DFT results

Within rev-vdW-DF2, ordered Sn0.5Ge0.5Se [Pmc2_1] is found to have an average electron effective mass of 0.24 mₑ.
The (001) facet of sanmartinite (ZnWO4) (4.9-Å-thick slab) was studied in DFT-PBEsol, where its ionization potential (IP) equals 7.87 eV.
Within PET-OMat-S (machine-learned potential), YPtCd [I4mm] (remark: without LO-TO splitting) is found to have a highest optical phonon frequency at Γ of 195 1/cm.
The neutral Si vacancy (site 3 of 8) in ordered Ge0.0625Si0.9375 [Amm2] (32 atoms per supercell) was studied in DFT (r2SCAN), where its avg. 1NN radial relaxation around the defect (+ outward, − inward) equals -0.075 Å and its greatest distance moved by any host atom equals 0.201 Å.
Within HSE06@PBE, a 2D slab of ordered GaTe0.5Se0.5 [R3m] (thickness of 2 layers) (remark: doubtful) is found to have an ionization potential (IP) of 5.21 eV.
Within DFT (r2SCAN), the neutral P vacancy in In4N3P [P-43m] (32-atom supercell, elemental reference states) is found to have a ΔEf of 1.30 eV.
InSb-I(110) surface (11.6-Å-thick slab) was studied in hybrid DFT (HSE06), where its electron affinity equals 3.70 eV. In the lab, it shows an electron affinity of 4.59 eV (single crystal, (110) face, photoelectric threshold minus gap).
TiAlO3(11-20) surface [R3c] (4.9-Å-thick slab) was studied in DFT (LDA), where its calculated E_gap equals 0.00 eV.
ordered Sn0.5Si2.5N4 [Pm] was studied in DFT-PBEsol, where its ε(0) equals 9.6.
ordered PdPtSi1.5Ge0.5 [Pm] was studied in DFT-PBEsol, where its density of states N(E) averaged over approximately EF ± 0.4 eV equals 0.266 states/eV per atom and its mixing enthalpy with respect to Pmc21 PdPtGe2 and Pmc21 PdPtSi2 equals 1.107 meV atom⁻¹.
Within DFT-PBE, InScNP(11-20) surface [R3m] (3.8-Å-thick slab) is found to have an electron affinity of 3.48 eV.
N substituting for O (site 1 of 10) in Ta3SbO10 [Pm] (N doping level: 10%) was studied in SCAN, where its total magnetic moment per cell equals 1 μ_B and its largest local magnetic moment (spin contribution) equals 0.664 μ_B.
Within DFT-PBE, Mg3SbAs [C2/m] is found to have a mass per unit volume of 3.696 g/cm^3, a mean nearest-neighbour distance of 2.738 Å, an a-axis length of 15.90 Å, a lattice constant b of 4.483 Å, a cell length c of 7.675 Å and an interaxial angle β in the conventional cell of 117.7 degrees.
Within DFT-PBE, a neutral Ti-on-Nb antisite in TiNbSi4 [F222] (36-atom cell) is found to have a density of states N(E) averaged over approximately EF ± 0.4 eV of 0.277 states/eV per atom.
ordered Cd0.25Hg0.75Se0.25S0.25Te0.5 [Cm] was studied in DFT (LDA), where its bulk modulus B equals 52 GPa.
B2 RhAl(110) surface (17.0-Å-thick slab) was studied in optB86b-vdW (remark: doubtful: it includes the strain energy of another functional's geometry), where its surface energy per unit area equals 2.08 J m-2.
willemite-II Si3N4 was studied in DFT-PBEsol, where its a-axis length equals 6.455 Å.
Within PET-OMat-S (machine-learned potential), the neutral Hf vacancy in ordered Hf0.5Zr0.5O2 [P-42_1m] (24-atom supercell, elemental reference states) is found to have a ΔEf of 17.01 eV.
AlNO4 [P2_1] was studied in PBE+D3, where its volume equals 11.2 Å3/atom.
Within DFT-PBE, Ba substituting for Rb (site 1 of 2) in Rb2Sn2O3 [R-3m] (1 out of 8) (remark: doubtful) is found to have a total magnetic moment per cell of 0.247 μ_B and a largest local magnetic moment (spin contribution) of 0.007 μ_B.
CrSi2(110) surface [I4/mmm] (6.5-Å-thick slab) was studied in DFT-PBE (remark: doubtful), where its density of states N(E) averaged over approximately EF ± 0.2 eV equals 0.936 states/eV per atom.
The neutral Mg vacancy in MgAl2SiO6 [P-3m1] (40 atoms per supercell) was studied in PBE+D3(BJ), where its total magnetic moment per cell equals 1.994 μ_B and its largest local magnetic moment (spin contribution) equals 0.277 μ_B.
Within DFT (r2SCAN), the neutral Hg vacancy in ordered Cd0.75Hg0.25S0.25Te0.5Se0.25 [Cm] (32-atom supercell, elemental reference states) is found to have a ΔEf of 2.20 eV.
Within MACE-MPA-0 (machine-learned potential), BiS2 [C2/m] is found to have a volume of 25.8 Å3/atom.
FeCoNi(11-20) surface [P3m1] (3.8-Å-thick slab) was studied in DFT-PBE, where its density of states N(E) averaged over approximately EF ± 0.2 eV equals 1.286 states/eV per atom, its spin polarization P close to the Fermi level equals -73.72 % and its largest local magnetic moment (spin contribution) equals 2.895 μ_B.
Within MS2, a neutral O vacancy (site 3 of 4) in CaZrNb2O8 [C2] (24-atom cell, from the pure elements) (remark: doubtful: it includes the strain energy of another functional's geometry) is found to have a ΔEf of 5.70 eV.
A neutral Ti vacancy (site 2 of 2) in Ti3WC2 [Ima2] (24-atom cell, from the pure elements) was studied in PET-OMat-S (machine-learned potential), where its ΔEf equals 4.20 eV.
ZnPtAs2(11-20) surface [R3m] (4.0-Å-thick slab) was studied in DFT-PBEsol, where its ionization potential (IP) equals 4.94 eV.
RuIr(110) surface [P4/mmm] (5.7-Å-thick slab) was studied in DFT-PBE, where its surface energy per unit area equals 3.37 J m-2.
The (0001) surface of C40 VSi2 [P6422] (6.4 Å film) was studied in PW91, where its calculated E_gap equals 0.00 eV. Experimentally, bulk VSi2 (P6222) has a band gap of 0 eV (a metal, no gap).
MoReS2Te2(110) surface [Imm2] (5.1-Å-thick slab) was studied in DFT-PBE, where its calculated E_gap equals 0.00 eV.
A sheet of gray As [R-3m] (3 layers) was studied in hybrid DFT (HSE06) (remark: doubtful: the step to a band edge, which was taken from another method's bands, may not hold here), where its calculated E_gap equals 0.00 eV. Experimentally, bulk As (amorphous) has a band gap of 1.18 eV (300 K).